Compound & Case & Theory & Remark & Result \\
\hline
cation-codoped polar orthorhombic Hf$_{0.5}$Zr$_{0.5}$O$_2$ containing Sc (9.38% of cation sites) and V (9.38% of cation sites) & fully relaxed, single Hf$_{13}$Zr$_{13}$Sc$_3$V$_3$O$_{64}$ SQS & r2SCAN+rVV10 & - & ECN(Sc) 6.2; mean bond length at Sc sites 2.139 angstrom; ECN(Hf) 6.4; mean bond length at Hf sites 2.116 angstrom; ECN(Zr) 6.7; mean bond length at Zr sites 2.137 angstrom \\
rutile TiO2 with 2 Sc for Ti and 1 Mo for Ti in 16 formula units & lowest arrangement found, stress-free, space group Fmm2 & r2SCAN+rVV10 & not checked against measurements; the rutile cell can't hold a distortion that may lower it; functionals give different space groups & effective co-ordination number of scandium 6; greatest distance of any Sc atom from its ideal site 0.04 angstrom; average distance from Mo to its bonded neighbors 1.889 angstrom; shortest bond distance involving molybdenum 1.845 angstrom; effective co-ordination number of molybdenum 5.6; greatest distance of any Mo atom from its ideal site 0.12 angstrom \\